Q: What does r2SCAN on r2SCAN+rVV10 geometries give for a free-standing (111) film of 5 cation layers cut from monoclinic (P21/c) Hf0.5Zr0.5O2 (Hf and Zr in alternate planes, with 5 H2O taken up on each face per 49 Å² cell) (remark: not checked against measurements)?
A: The relative energy ΔE taking the bulk m-phase (P21/c) and isolated H₂O at 0 K as zero is -133.9 meV per cation.

Q: What does r2SCAN+rVV10 give for a freestanding ZrO₂ membrane with (110) faces and 8 cation layers, derived from the tetragonal P42/nmc polymorph (Miller indices referred to a 3.6 × 3.6 × 5.2 Å cell, 2 H₂O adsorbed per 26 Å² surface cell on each side) (remark: not checked against measurements)?
A: The relative energy ΔE taking the bulk m-phase (P21/c) and isolated H₂O at 0 K as zero is 14.0 meV per cation and the parent bulk phase energy with the monoclinic (P21/c) bulk set to zero is 60.9 meV per cation.

Q: What does HSE06 on r2SCAN+rVV10 geometries give for a freestanding HfO₂ membrane with (110) faces and 2 cation layers, derived from the tetragonal P42/nmc polymorph (Miller indices referred to a 3.6 × 3.6 × 5.2 Å cell, 2 H₂O adsorbed per 26 Å² surface cell on each side) (remark: not checked against measurements)?
A: The relative energy ΔE taking the bulk m-phase (P21/c) and isolated H₂O at 0 K as zero is 48.3 meV per cation and the parent bulk phase energy with the monoclinic (P21/c) bulk set to zero is 154.7 meV per cation.